Simulation summary

[DFT-r2SCAN] CoNi2O6Te (space group R3): density = 6.35 g/cm³, energy above competing phases = 45 meV/atom, cohesive energy = 4.50 eV/atom
[DFT-r2SCAN] HfOsW (space group Cmcm): energy of formation = -0.4 eV/atom
[r²SCAN+rVV10] O6SrV2 (space group C2/m): bulk modulus = 91 GPa
[r²SCAN+U] Fe2O4Sr (space group P6_322): largest atomic moment = 3.60 μB, magnetisation = 0.00 T, lead of parallel spins over the best other order = -369.6 meV per magnetic atom
[DFT-PBE] Ce2RuZn4 (space group P4/nmm): volume = 19 Å³/atom
[DFT-r2SCAN] NaBaFe2O6 (space group P4/mmm): energy of formation = -1.7 eV/atom
[r²SCAN+rVV10] CsPt2Te3 (space group R-3m): density = 7.73 g/cm³, energy above competing phases = -36 meV/atom, cohesive energy = 4.10 eV/atom
[DFT-PBE] In2MoO4 (space group C2/c): energy of formation = -1.5 eV/atom
[r²SCAN+rVV10] Ag2Te4IBr (space group P1): density = 5.93 g/cm³, energy above competing phases = 11 meV/atom, cohesive energy = 2.59 eV/atom
[r²SCAN+U] MnO6Y2Zn (space group P2_1/c): density = 5.95 g/cm³, energy above competing phases = -7 meV/atom
[r²SCAN linear response, Monte Carlo] CsFeS3Sn (space group Cmcm): Néel temperature by linear response = 258 K
[r²SCAN+rVV10] Br6Cs2KY (space group P4_2/m): net moment = 0.0 μB/atom